Calculated properties

We ran DFT (r2SCAN) on intermetallic Zr2RhGa2 [No. 12] and found that its minimum Rh–Ga interatomic distance is 2.44 Å, its smallest gallium–gallium separation d_min is 2.51 Å and its minimum Zr–Ga interatomic distance is 2.80 Å.

When Sc4PbC2S [No. 187] is calculated with DFT (r2SCAN), the minimum Sc–C interatomic distance is 2.30 Å, the minimum Sc–S interatomic distance is 2.64 Å and the minimum Sc–Pb interatomic distance is 3.23 Å.

When potassium vanadyl phosphate (KVO(PO4)) [No. 19] is calculated with r²SCAN+U, the minimum P–O interatomic distance is 1.52 Å, the minimum V–O interatomic distance is 1.59 Å and the minimum K–O interatomic distance is 2.69 Å.

When intermetallic VCrMn2 [No. 123] is calculated with DFT (r2SCAN), the minimum Cr–Mn interatomic distance is 2.62 Å and the minimum V–Mn interatomic distance is 2.62 Å.

When cesium mercury plutonium bromide (Cs2HgPuBr6) [No. 59] is calculated with r²SCAN+U, the minimum Pu–Br interatomic distance is 2.76 Å, the minimum Hg–Br interatomic distance is 3.52 Å and the minimum Cs–Br interatomic distance is 3.66 Å.

When AgSn2TeS3 [No. 166] is calculated with r²SCAN+rVV10, the minimum Ag–S interatomic distance is 2.45 Å, the minimum Sn–S interatomic distance is 2.58 Å and the minimum Sn–Te interatomic distance is 2.95 Å.

When copper magnesium chromium selenide (Cu3MgCr8Se16) [No. 160] is calculated with DFT (r2SCAN), the minimum Cu–Se interatomic distance is 2.37 Å, the minimum Mg–Se interatomic distance is 2.50 Å and the minimum Cr–Se interatomic distance is 2.51 Å.

We ran r²SCAN+rVV10 on rubidium lead cerium sulfide (Rb2PbCeS4) [No. 10] and found that its minimum Ce–S interatomic distance is 2.70 Å, its minimum Pb–S interatomic distance is 2.95 Å and its minimum Rb–S interatomic distance is 3.24 Å.

When potassium indium arsenide (KInAs) [No. 12] is calculated with r²SCAN+rVV10, the minimum In–As interatomic distance is 2.72 Å and the minimum K–As interatomic distance is 3.28 Å.

We ran DFT (r2SCAN) on intermetallic CrRhAl2 [No. 225] and found that its minimum Cr–Al interatomic distance is 2.61 Å and its minimum Rh–Al interatomic distance is 2.61 Å.

When UPtGa5 [P4/mmm] is calculated with DFT (r2SCAN), the minimum Pt–Ga interatomic distance is 2.57 Å, the smallest gallium–gallium separation d_min is 2.79 Å and the minimum U–Ga interatomic distance is 2.97 Å.

When intermetallic SrCuZnGa [No. 160] is calculated with DFT (r2SCAN), the minimum Cu–Zn interatomic distance is 2.47 Å, the minimum Zn–Ga interatomic distance is 2.58 Å and the minimum Sr–Cu interatomic distance is 3.13 Å.